Computed values

Task: estimate the DFT (PBEsol) result for MgO in the rock-salt structure with Ca occupying 2 of the 16 Mg sites in the cell (single quasirandom atomic arrangement, relaxed to σij = 0) (remark: not checked against measurements).
Answer: energy relative to 0.875 rock-salt MgO + 0.125 rock-salt CaO 89.2 meV per formula unit